{"compound": "the reaction Zr(MeCp)2(CH3)* → Zr(MeCp)2* + CH3* on Si-terminated ZrSi2(021) (axes c < a < b)", "method": "rev-vdW-DF2", "remark": "the barrier may be too low, as DFT didn't follow the whole path", "Zr-C distance in the transition state (breaking bond) [Å]": 3.42, "magnitude of the transition state's imaginary frequency (rigid slab) [cm-1]": 74, "net Bader charge on the adsorbate in the transition state [e]": 0.01, "zero-point correction to the forward barrier [eV]": -0.03}